the reactant complex of the gas-phase protolysis Ti(NH2)2Br2 + NH3 → Ti(NH2)3Br + HBr, singlet by ωB97X-D3(BJ) → titanium–bromine distance for the bond that the reaction cleaves 2.42 Å, Mayer bond order of the Ti–Br bond broken in the reaction 0.94, hydrogen–nitrogen distance for the bond that the reaction cleaves 1.02 Å, Mayer bond order of the H–N bond broken in the reaction 0.96, Ti–N distance (bond formed in the reaction) 2.32 Å, MBO of the Ti–N bond that forms in the reaction 0.34
pre-reaction complex of the gas-phase protolysis Ti(OH)Br3 + H2O → Ti(OH)2Br2 + HBr, total electron spin 0 by ωB97X-D3(BJ) → titanium–bromine distance for the bond that the reaction cleaves 2.40 Å, Mayer bond order of the Ti–Br bond broken in the reaction 0.98, hydrogen–oxygen distance for the bond that the reaction cleaves 0.97 Å, Mayer bond order of the H–O bond broken in the reaction 0.95, Ti–O distance (bond formed in the reaction) 2.26 Å, MBO of the Ti–O bond that forms in the reaction 0.38